{"formula": "Pd4Cu3As", "sg": "I4/mmm", "xc": "r²SCAN", "nearest-neighbour bond length d(Pd–Cu) [Å]": 2.60, "nearest-neighbour bond length d(Pd–As) [Å]": 2.61}
{"formula": "CsK2CuS2", "sg": "Pnnm", "xc": "r²SCAN+rVV10", "nearest-neighbour bond length d(Cu–S) [Å]": 2.11, "nearest-neighbour bond length d(K–S) [Å]": 3.08, "nearest-neighbour bond length d(Cs–S) [Å]": 3.61}